DFT results

At the PBE+D3 level, PbCsBr2I (#123) ((100) biaxial strain, ε_∥ = +1.6%, ε_⊥ = 0) (remark: doubtful) shows an energy relative to the unstrained cell of 3.683 meV/atom.
At the PBEsol level, In6SbAs5 (#156) (-1% [0001] uniaxial strain) shows a volume of 29 Å³/atom.
At the PBEsol level, ZnB2ZrO6 (#148) (remark: doubtful: it includes the strain energy of another functional's geometry) shows a formation energy of -2.5 eV/atom.
According to PET-OMat-S (machine-learned potential), TaNb3P4 (C2) (+3% biaxial strain in the (001) plane, other dimensions held) has a lowest optical phonon at the zone centre (negative if imaginary) of 123.9 cm⁻¹.
At the r2SCAN level, HfTaN (Pmn21) (Pmn21 order with 42% unlike pairs) shows a density of 14.61 g/cm³, a mean distance to the nearest neighbour of 2.174 Å, a lattice constant a of 3.073 Å, a lattice constant b of 9.951 Å and a lattice constant c of 5.552 Å.
According to PET-MAD-S 1.6 (machine-learned potential), inverse perovskite SrLiH3 has a longitudinal speed of sound in a polycrystal of 5.838 km/s, a transverse speed of sound in a polycrystal of 4.008 km/s and an elastic Debye temperature of 584.5 K.
At the r2SCAN level, AlNb3C2 (#194) shows a formation energy of -0.7 eV/atom.
According to HSE06+D3(BJ)-ATM, AlGa6N7 (#12) has a computed band gap of 2.0 eV.